| crystal | symmetry | functional | hole effective mass mh* harmonically averaged over directions [m_0] |
|---|---|---|---|
| Zn₃SeTe₂ | #186 | AM05 | 0.236 |